Calculated properties

| compound | symmetry | system | method | 100 × F_cubic/F_harmonic at classical thermal displacements | percent 4-phonon contribution to τ⁻¹ of heat-carrying phonons | Wigner coherence term as a percentage of total κL |
|---|---|---|---|---|---|---|
| TiAuAl | F-43m | at 600 K | r2SCAN | 21 | 7 | 1 |
| VCdNaO4 | Cmcm, #63 | at a temperature of 300 K | r2SCAN | 16 | 22 | 19 |
| Be2Si2As3P | C2, #5 | at a temperature of 300 K | r2SCAN | 15 | 7 | 0.00 |
| raspite (WPbO4) | P2_1/c, #14 | at a temperature of 300 K | r2SCAN | 14 | 13 | 22 |